The initial uptake of RuO4 after the inhibitor (dimethylamino)trimethylsilane (100 Pa; a full layer wherever it stays) on pair of bare Ru(0001) and, as its reference, amorphous SiO2 with 4.1 OH/nm² (precursor pressure of 10 Pa) was studied in transition-state theory on r²SCAN+rVV10 (no better than guessing on published processes) (remark: this method missed its lab check on sticking probabilities; first steps on ideal surfaces, not a film's selectivity; one patch of a glass that a learned potential made; the slab has a lower form; this approach missed its lab check on selectivity; uptake on Ru(0001) may be too high; uptake on SiO2 may be too high), where its orders of magnitude by which uptake on Ru(0001) is faster than on SiO2 at 150 °C equals 13.4 and its orders of magnitude by which uptake on Ru(0001) is faster than on SiO2 at 250 °C equals 11.5.